When CuAuSiTe₃ in Cc, monoclinic is calculated with r²SCAN, the crystal density is 6.71 g/cc, the formation energy with respect to competing phases is 60 meV/atom and the atomization energy per atom is 3.19 eV per atom.
We ran r²SCAN on V₄Mn₃Al in R3m, rhombohedral (NSP calculation) and found that its crystal density is 6.79 g/cc, its atomization energy per atom is 4.12 eV per atom and its DOS at EF is 0.949 per eV per atom.
When Ba₂GeP₄ in I4̄2d, tetragonal is calculated with r²SCAN, the crystal density is 4.15 g/cc, the formation energy with respect to competing phases is -3 meV/atom and the atomization energy per atom is 3.94 eV per atom.
When CsSrI₃ in Cmcm, orthorhombic is calculated with r²SCAN, the crystal density is 4.11 g/cc, the formation energy with respect to competing phases is -11 meV/atom and the atomization energy per atom is 3.17 eV per atom. Experimentally, CsSrI3 (Cmcm) has a density of 4.25 g/cm³ (single crystal, Eu-doped).
We ran r²SCAN on Ta₄CrSi₃ in I4/mcm, tetragonal (NSP calculation) and found that its crystal density is 11.94 g/cc, its atomization energy per atom is 6.71 eV per atom and its DOS at EF is 0.638 per eV per atom.
When InSb₂S₄I in C2/m, monoclinic is calculated with r²SCAN+rVV10, the crystal density is 5.00 g/cc, the formation energy with respect to competing phases is 35 meV/atom and the atomization energy per atom is 3.21 eV per atom.
When In5Se2S4 in C2/m is calculated with GGA-PBEsol, the crystal density is 5.61 g/cc, the formation energy with respect to competing phases is 22 meV/atom and the DOS at EF is 0.21 per eV per atom.
When NaPt2Be2 in I4/mmm is calculated with LDA, the crystal density is 9.86 g/cc, the formation energy with respect to competing phases is 224 meV/atom and the DOS at EF is 0.33 per eV per atom.
We ran r²SCAN on CuSnNb3S6 in P63 and found that its crystal density is 5.03 g/cc, its formation energy with respect to competing phases is 105 meV/atom and its atomization energy per atom is 4.98 eV per atom.
When TiAlGe in Cmcm, orthorhombic is calculated with r²SCAN, the crystal density is 5.20 g/cc, the formation energy with respect to competing phases is 46 meV/atom, the atomization energy per atom is 4.50 eV per atom and the DOS at EF is 0.40 per eV per atom.
We ran r²SCAN on SrN2 in I4/mmm and found that its crystal density is 4.15 g/cc, its formation energy with respect to competing phases is -185 meV/atom, its atomization energy per atom is 4.44 eV per atom and its DOS at EF is 0.04 per eV per atom.
When HfTi₂O in Cmmm, orthorhombic is calculated with r²SCAN, the crystal density is 8.31 g/cc, the formation energy with respect to competing phases is -45 meV/atom, the atomization energy per atom is 6.20 eV per atom and the DOS at EF is 0.48 per eV per atom.
When PtGeS in P213 is calculated with r²SCAN, the crystal density is 9.66 g/cc and the formation energy with respect to competing phases is 18 meV/atom.
We ran r²SCAN+U on Cu₃CdFeGaTa₂O₁₂ in P1̄, triclinic and found that its crystal density is 7.75 g/cc and its formation energy with respect to competing phases is 62 meV/atom.
We ran r²SCAN+U on Fe2OF3 in Amm2 and found that its crystal density is 4.40 g/cc and its formation energy with respect to competing phases is 29 meV/atom.
We ran r²SCAN+rVV10 on Ga₇AsN₈ in Cmc2₁, orthorhombic and found that its crystal density is 5.87 g/cc, its formation energy with respect to competing phases is 66 meV/atom and its atomization energy per atom is 4.48 eV per atom.